orthorhombic Cu2Mg2O3 (Pmm2)
functional: r2SCAN meta-GGA
largest atom-resolved magnetic moment: 0.57 Bohr magnetons
net magnetization: 0.00 T
spin polarization ratio at the Fermi energy (absolute value): 0.00 %
energy by which FM order is favored over the best competing order: -39 meV per magnetic atom